Computed values

## monoclinic HfO2, substitutional cobalt impurity at the hafnium site, charge 0, spin 5/2, about C1 symmetry, nucleus: Hf with 7 O at 2.04 to 2.24 Å, 3.78 Å from the atom with the most spin
HSE06 results
remark: hardly checked against measurements for such a metal; a lower, rearranged state exists; the isotropic part lacks core polarization
principal component of A(¹⁷⁷Hf) with the smallest absolute value: 4.19 MHz
principal component of A(¹⁷⁷Hf) with the second-largest magnitude: 4.27 MHz
largest-magnitude principal value of the ¹⁷⁷Hf hyperfine tensor: 5.73 MHz